Simulation summary

compound & space group & case & theory & remark & N↑ − N↓ summed over all In atoms [electrons] & N↑ − N↓ summed over all Mg atoms [electrons] & N↑ − N↓ summed over all O atoms [electrons] & N↑ − N↓ summed over all Si atoms [electrons] \\
\hline
bixbyite indium(III) oxide & Ia$\bar{3}$ & complex formed by silicon at the indium position and magnesium at the indium position, charge state +1, total spin 1/2, In sites with CN = 6 (avg. In–O 2.18 Å) and CN = 6 (avg. 2.19 Å), point group ≈ C1 & DD-PBE0 on HSE06 geometries & a lower, rearranged state exists & -0.02 & 0.00 & 1.03 & -0.01 \\